DFT results

NbSnTe4, nanosheet | PBEsol | E_f: -0.2 eV per atom
LuV2Fe10 [#71] | PBE | E_f: -0.1 eV per atom
Mn6AlSnC2 [#123] | rSCAN (remark: doubtful: it includes the strain energy of another functional's geometry) | E_f: 0.0 eV per atom
Hg6PBi [#187] | PBE+D3(BJ) | E_f: 0.3 eV per atom
KBiSn2O6 [#38] | SCAN (remark: doubtful: it includes the strain energy of another functional's geometry) | E_f: -1.7 eV per atom
Ir2Si [#194] | r2SCAN (remark: doubtful: it includes the strain energy of another functional's geometry) | E_f: -0.3 eV per atom
TiBiFe2O6 [R3] | r2SCAN (remark: doubtful: it includes the strain energy of another functional's geometry) | E_f: -2.0 eV per atom
HfGeO4 [I41md] | optB86b-vdW (remark: doubtful: it includes the strain energy of another functional's geometry) | E_f: -2.7 eV per atom
Si3Ge8C [#6] | PET-OMat-S (machine-learned potential) | E_f: 0.2 eV per atom
Co2ZrSnH6 [Amm2], spins ferromagnetic | PBE | E_f: 0.0 eV per atom
PbGeTe2 [#160] | MACE-MPA-0 (machine-learned potential) | E_f: -0.2 eV per atom
ZrTiO4 [P-3m1] | PBE (remark: doubtful: it includes the strain energy of another functional's geometry) | E_f: -3.0 eV per atom [observed: ZrTiO4 (Pbcn): formation enthalpy -2024.1 kJ/mol (298 K)]